Q: What does HSE give for a Li substitutional on Pd in Y2Pd2In (P4/mbm) (1 in every 12 substituted)?
A: The substitution energy is 1.9 eV.

Task: estimate the PET-OMat-S (machine-learned potential) result for a P substitutional on N (next to 3 Sc and 3 Ti) in Sc2Ti2N3 (P-1) (1 in every 15 substituted).
Answer: substitution energy 2.9 eV

Task: estimate the r²SCAN result for a Bi substitutional on Pb in PbTe3 (P4/nmm) (1 in every 8 substituted).
Answer: substitution energy 0.3 eV

Q: What does HSE give for a P substitutional on N in Hf6InN (R-3) (1 in every 4 substituted)?
A: The substitution energy is 2.1 eV.

Task: estimate the HSE result for a Sn substitutional on In (site 2 of 3) in In3Ga2Al3As8 (P222) (1 in every 6 substituted) (remark: doubtful: it includes the strain energy of another functional's geometry).
Answer: substitution energy 1.5 eV

Task: estimate the DFT-LDA result for a P substitutional on S in germanium(II) sulfide (R3m) (1 in every 16 substituted).
Answer: substitution energy 1.0 eV

Q: What does rMS-RPBEl give for Sr substituting for Y in ThSi2-type YSi2 (I41/amd) (1 in 10) (remark: doubtful: it includes the strain energy of another functional's geometry)?
A: The substitution energy is 1.0 eV.

Q: What does HSE give for an As substitutional on S (site 1 of 2) in Cs2Ni3S4 (P63/mmc) (1 in every 16 substituted) (remark: doubtful: it includes the strain energy of another functional's geometry)?
A: The substitution energy is 2.1 eV.

Q: What does PET-OMat-S (machine-learned potential) give for a Re substitutional on Nb in A15 triniobium aluminide (Pm-3n) (1 in every 24 substituted)?
A: The substitution energy is -0.4 eV.

Task: estimate the GGA-PBEsol result for a Pd substitutional on Ir in Ir2Co3 (I4/mmm) (1 in every 10 substituted).
Answer: substitution energy 0.3 eV

Q: What does r²SCAN+rVV10 give for Li substituting for Zn in Y2Co2Zn (P4/mbm) (1 in 6) (remark: doubtful: it includes the strain energy of another functional's geometry)?
A: The substitution energy is -0.7 eV.

Task: estimate the GGA-PBEsol result for a Ni substitutional on Si in Sc5SiS4 (I4/m) (1 in every 4 substituted).
Answer: substitution energy 1.0 eV

Q: What does r²SCAN give for a Te substitutional on Se in Zn3S2Se (P-4m2) (1 in every 8 substituted)?
A: The substitution energy is 0.9 eV.

Task: estimate the DFT-LDA result for a Mg substitutional on Al (site 2 of 2) in Ga2AlN3 (Pm) (1 in every 8 substituted) (remark: doubtful: it includes the strain energy of another functional's geometry).
Answer: substitution energy 3.3 eV

Task: estimate the N12 result for a Pd substitutional on Ni (9-fold site) in Hf2TiPt2Ni2As4 (Pm) (1 in every 6 substituted) (remark: doubtful: it includes the strain energy of another functional's geometry).
Answer: substitution energy 0.3 eV

Task: estimate the GGA-PBEsol result for an Al substitutional on Ga in TiMoGa (I4mm) (1 in every 9 substituted).
Answer: substitution energy 0.2 eV

Q: What does GGA-PBEsol give for In substituting for Tl in TlCuPSe3 (P21/c) (1 in 8)?
A: The substitution energy is 0.3 eV.

Q: What does r²SCAN+rVV10 give for a Ru substitutional on Ir in ZrTaIr2 (P4/mmm) (1 in every 16 substituted)?
A: The substitution energy is 0.5 eV.

Q: What does GGA-PBEsol give for a La substitutional on Y in MgYSc4 (P4/mmm) (1 in every 4 substituted)?
A: The substitution energy is 0.1 eV.

Q: What does DFT-LDA give for a S substitutional on Se in kesterite copper zinc tin selenide (1 in every 20 substituted) (remark: doubtful: it includes the strain energy of another functional's geometry)?
A: The substitution energy is -0.4 eV.

Q: What does PET-OMat-S (machine-learned potential) give for S substituting for P (9-fold site) in CrNiP (P-62m) (1 in 9)?
A: The substitution energy is 1.0 eV.

Q: What does GGA-PBEsol give for a Zn substitutional on Pd (4-fold site) in YPd3Al2 (P63/mmc) (1 in every 24 substituted)?
A: The substitution energy is 1.4 eV.

Task: estimate the vdW-DF3-opt2 result for a Se substitutional on Al in aluminium antimonide (F-43m) (1 in every 27 substituted) (remark: doubtful: it includes the strain energy of another functional's geometry).
Answer: substitution energy 2.0 eV

Q: What does HSE give for a Pt substitutional on Rh (next to 11 Nb and 3 Rh) in Nb13Rh3 (Amm2) (1 in every 6 substituted)?
A: The substitution energy is -0.3 eV.